{"compound": "BaSr2CaTe4", "space_group": "Cmmm", "method": "r2SCAN", "remark": "doubtful", "effective mass of electrons [m_0]": 0.38}
{"compound": "MgY2Ag", "space_group": "Fm-3m, cubic", "method": "PBEsol", "remark": "without LO-TO splitting", "highest-frequency Γ mode without LO–TO splitting [cm^-1]": 232}